First-principles data

CCSD(T)//ωB97X-D3(BJ) run on gaseous GeH2I2, name: diiodogermane (remark: not checked against measurements; probably a little low, as the bonds to iodine come out too short) finished: vertical electron affinity = 0.32 eV, anion vertical detachment energy = 2.66 eV
HSE06 on r²SCAN geometries run on non-crystalline Ga2O3, O atom (bonded to 3 Ga at 1.82 to 1.92 Å) (the higher in coupling of 2 such), defect-free, quenched sample 2 (remark: such values missed their lab check; a learned potential made the glass) finished: quadrupole coupling C_Q of ¹⁷O = 5.40 MHz